First-principles data

| Crystal | Case | Functional | Remark | Reaction energy (from the separated reactants to the adsorbed products) [eV] |
|---|---|---|---|---|
| amorphous TiO2 with 4.1 OH per nm² | reaction [C4H10O3P]H* + HfCl4 → [C4H10O3P]HfCl3* + HCl at a full inhibitor layer of butylphosphonic acid (bound by BuPO3H2 + OH* → PC4H10O3* + H2O; 3.4 per nm²), less one molecule per cell,, 1.46 nm² cell | r²SCAN+rVV10 | not checked against measurements; one patch of a glass that a learned potential made; the reference layer relaxed to a lower form | -0.74 |